Calculations on AuNi<sub>2</sub>Pb (P4/mmm) with DFT (LDA) yield a density of states within about 0.2 eV of the Fermi energy of 0.478 states/eV per atom and an avg. Fermi velocity v<sub>F</sub> of 4.458 10⁵ m/s.
With AM05, we obtain for C<sub>5</sub>Mo<sub>2</sub>Si<sub>2</sub>Ti (P3m1) a density of states within about 0.2 eV of the Fermi energy of 0.361 states/eV per atom.
With DFT-HSE06, we obtain for Pd3Te2 (R32) a density of states within about 0.2 eV of the Fermi energy of 0.278 states/eV per atom.
With DFT (LDA), we obtain for Cu<sub>4</sub>W (I4/mmm) a density of states within about 0.2 eV of the Fermi energy of 0.408 states/eV per atom.
With r²SCAN-L, we obtain for AlGa<sub>2</sub>PSb<sub>2</sub> (P3m1) (ε_[1-100] = +1.5%, uniaxial) a density of states within about 0.2 eV of the Fermi energy of 0.036 states/eV per atom.
With optB88-vdW, we obtain for AgAu<sub>4</sub>Zr (C2/m) (remark: doubtful: the cells may differ in a second way, such as a distortion that only some of them made, so their differences needn't come from the stated change) a density of states within about 0.2 eV of the Fermi energy of 0.465 states/eV per atom.
With DFT (LDA), we obtain for Co<sub>5</sub>MnP (P4/mmm) a density of states within about 0.2 eV of the Fermi energy of 1.141 states/eV per atom, a spin polarisation of the electronic states near the Fermi level of 18.92 % and a maximum spin magnetic moment on a single atom of 0.966 μ_B.
Calculations on Pd<sub>3</sub>Se<sub>4</sub>V (P-43m) (in the unit cell of VNi<sub>3</sub>Se<sub>4</sub>) with mBEEF yield a density of states within about 0.2 eV of the Fermi energy of 1.001 states/eV per atom.